Computed values

Within rev-vdW-DF2, Ni(C2H4)Cl adsorbed on Al-terminated NiAl(100) is found to have a shortest interfacial Ni–Al bond, adsorbate Ni to surface Al of 2.35 Å, a shortest Ni(adsorbate)–Ni(surface) bond length of 2.72 Å, a shortest interfacial C–Al bond, adsorbate C to surface Al of 2.04 Å, a shortest interfacial Cl–Al bond, adsorbate Cl to surface Al of 2.28 Å, an adsorbate Ni–C bond length of 2.34 Å and a longest intra-adsorbate C-H bond length of 1.12 Å.